Crystal & Space group & System & Functional & Remark & Result \\
\hline
HoNiSb2 (holmium nickel antimonide) & P4/nmm, No. 129 & compare: mixture & PBEsol & 4f levels left out & band gap in PBEsol 0.00 eV \\
La6MgInC2 (lanthanum magnesium indium carbide) & P4/mmm, No. 123 & - & r²SCAN+rVV10 & - & magnetic moment 0.08 μB/atom \\
Ca2InOsO6 & P21/c & - & r2SCAN & - & magnetic moment 0.00 μB/atom \\
LuBiCl6 (lutetium bismuth chloride) & Amm2, No. 38 & - & r²SCAN+rVV10 & - & volume 23.9 Å³/atom \\
HgSi2O4Cl2 & P2_1/m, No. 11 & - & r²SCAN+rVV10 & - & density 3.93 g/cm³; energy above competing phases 60 meV/atom; cohesive energy 4.97 eV/atom \\
salesite Cu(IO3)(OH) & - & - & r2SCAN & - & formation energy -0.60 eV/atom \\
Cu3TeS3Br & R3m, No. 160 & - & r²SCAN+rVV10 & - & formation energy -0.23 eV/atom \\
Zr5B4Cl & P3m1, No. 156 & - & PBE & - & energy above competing phases 23 meV/atom \\
TlB2F7 & Pa-3, No. 205 & - & r2SCAN & - & density 4.04 g/cm³; energy above competing phases 23 meV/atom; cohesive energy 4.94 eV/atom \\
CeNBr & P4/nmm & - & r2SCAN & - & magnetic moment 0.00 μB/atom \\
rock-salt ScSb & - & without spin polarization & r2SCAN & - & calculated band gap 0.00 eV \\
HoYO3 (holmium yttrium oxide) & R32, No. 155 & - & optB86b-vdW & 4f moments left out & magnetic moment 0.00 μB/atom \\
ScPt2Si2 (scandium platinum silicide) & Pbcm, No. 57 & - & r2SCAN & - & density 10.55 g/cm³; energy above competing phases 67 meV/atom; cohesive energy 5.93 eV/atom; states at Fermi level 0.27 per eV per atom \\
Cs2BaEuCl6 (cesium barium europium chloride) & R3, No. 146 & - & PBE & - & formation energy -2.32 eV/atom \\
BaFe2O4 (barium iron oxide) & R3, No. 146 & - & r²SCAN+U & - & calculated least direct gap 3.67 eV \\
Ti4MnBeSi2 (titanium manganese beryllium silicide) & I4/mcm, No. 140 & double counting: fixed, kelvin: 600 & PBEsol+DMFT at 600 K with a fixed double counting & - & magnetic ions' share of the states at the poorer edge of the gap by DMFT, taken as 0 if there is no gap or a wide band sets it 0.0 % \\